Calculated properties

Crystal	Space group	System	Theory	Theoretical electronic band gap [eV]
Sn2SiGeO8	Pmmm	-	TPSS	1.26
HfTaNbN₃	P2₁/m	uniaxial strain ∥ [100]: -2.4%, transverse dimensions constant	WC	0.00